Simulation summary

crystal  symmetry  case  functional  outward displacement from the bulk site (normal to the vicinal surface) [Å]  mean change in its bond lengths from the bulk [%]  centre of its occupied d states (relative to the Fermi level) [eV]  atomic magnetic moment [μB]
Co  P6₃/mmc  [1̄21̄0] step (for a miscut toward (0001)) on the (101̄1) surface, vicinal surface: (303̄4), unreconstructed, step height: one layer, terrace width: 14.5 Å, terrace termination: short d12, edge termination: 2nd lowest PBEsol energy, min. CN: 7 (Co), site average: Co atoms with CN 9, r_cut = 2.92 Å  DFT-PBEsol  -0.02  -0.6  -2.02  1.70